1. bcc W(110) with an ordered adlayer of one H atom per primitive surface cell, primitive surface cell: DFT-r2SCAN (remark: the layer's order was imposed) mean W-H bond length between added atoms and the substrate 1.99 Å